Simulation summary

- LaAu4Al8Si (space group P4mm): r2SCAN real part of the dielectric function at 633 nm 0.63, imaginary part of the dielectric constant at a wavelength of 633 nm 12
- C6 Mn2 Y3 (space group P6₃/m, hexagonal): r2SCAN shear modulus μ 66.2 GPa, Young modulus 172 GPa, ν 0.30, theoretical density 5.26 g/cm3, bulk modulus (K) 140 GPa, universal anisotropy index (5G_V/GR + KV/KR − 6) 0.52
- Cu1 N4 Re1 Sr2 (space group P2₁/m, monoclinic): r2SCAN DOS effective mass md* of the conduction band 0.92 m_0, effective density of states at the conduction band edge at 300 K 2.2e+19 cm^-3, splitting between the lowest and second-lowest conduction bands 1.11 eV, hole effective mass 2.8 m_0, hole DOS mass mdh 4.5 m_0, valence band effective density of states Nv at 300 K 2.4e+20 cm^-3
- SrNiZn3 (space group Cmcm): r2SCAN bare Drude plasma energy 3.97 eV, minimum unscreened plasma energy over polarizations 3.33 eV, lowest-energy plasmon 12.29 eV, LSPR quality factor −ε′/ε″ (λ = 633 nm) 0.29, solar absorptivity of the opaque material 37 %, fraction of daylight transmitted by a 10-nm-thick film 27 %
- RbNa2PSe4 (space group P-421c): r2SCAN+rVV10 in-plane (ab) hole effective mass 2.1 m_0, effective hole mass along the crystallographic c axis 1.8 m_0
- La3YSe6 (space group P21/c): r2SCAN+rVV10 n(La 5d) per atom summed over filled states 1.7, n(La 4f) per atom summed over filled states 0.2, La 4f-band center vs. VBM (occupied states) -1.20 eV, n(Y 4d) per atom summed over filled states 1.8, n(Se 4p) per atom summed over filled states 4.7, Se 4p-band center vs. VBM (occupied states) -1.71 eV
- Cl7 Cs3 P1 (space group P4/mbm, tetragonal): r2SCAN+rVV10 shifted to the HSE06 gap static index of refraction (electronic only) 1.89, high-frequency relative permittivity 3.57, optical constant n at 589 nm 1.90, long-wavelength refractive-index anisotropy 0.121, Δn at 589 nm 0.065, lowest photon energy with direct absorption coefficient α_dir ≥ 1 μm⁻¹ 1.06 eV
- Ag2 Ca3 In4 (space group C2/m, monoclinic): r2SCAN optical reflectivity R at 450 nm 54 %, optical reflectivity R at 550 nm 66 %, optical reflectivity R at 633 nm 68 %, optical reflectivity R at 650 nm 68 %
- Ni3 Rb2 Te4 (space group Fmmm, orthorhombic): r2SCAN+rVV10 calculated direct gap Eg^dir 0.54 eV, bandgap calculated with spin–orbit coupling (SOC) 0.33 eV
- Cl9 Cr2 Cs3 Sr1 (space group C2, monoclinic): r2SCAN+U+rVV10 μ0M 0.22 T
- Li1 N2 V1 (space group Pna2₁, orthorhombic): r2SCAN me* 1.40 m_0
- Ba1 Bi1 Cu1 (space group P6₃/mmc, hexagonal): r2SCAN+rVV10 Cu–Bi nearest-neighbor distance 2.71 angstrom, Ba–Cu nearest-neighbor distance 3.61 angstrom
- ZnMn4S8 (space group R-3m): r2SCAN volume 18.7 Å³ per atom
- C24H24FeN6O2S2 (space group P-1): r2SCAN+rVV10 shifted to the HSE06 gap static index of refraction (electronic only) 1.85, high-frequency relative permittivity 3.43, optical constant n at 589 nm 2.00, long-wavelength refractive-index anisotropy 0.548, Δn at 589 nm 0.728, lowest photon energy with direct absorption coefficient α_dir ≥ 1 μm⁻¹ 2.22 eV
- B1 Ni3 Zn2 (space group C2/m, monoclinic): r2SCAN mean net atomic charge of Ni from Bader analysis -0.11 e, mean net atomic charge of Zn from Bader analysis 0.25 e, mean net atomic charge of B from Bader analysis -0.18 e
- In1 Sb3 (space group Cmcm, orthorhombic): r2SCAN+rVV10 CIELAB lightness L* 88, colour parameter a* 1, b* (CIELAB color) -2, CIE 1976 a,b chroma 2